compound	symmetry	case	theory	result
MgZnSe2	#166	-2.4% biaxial strain in the (10-10) plane	LDA	volume 19 Å³ per atom
AlVO4	#227	-	TASK	calculated band gap 3.7 eV